HSE06 on r²SCAN+rVV10 geometries run on a 5-layer stack of InSe in AbbA CaaC AbbA BccB CaaC stacking, sites lettered from the bottom, anions in capitals (remark: not checked against measurements) finished: mean electrostatic potential at layer 2's atoms minus layer 1's (from the bottom) = 14.1 mV, mean electrostatic potential at layer 3's atoms minus layer 2's (from the bottom) = 1.3 mV, mean electrostatic potential at layer 4's atoms minus layer 3's (from the bottom) = -0.3 mV, mean electrostatic potential at layer 5's atoms minus layer 4's (from the bottom) = -13.4 mV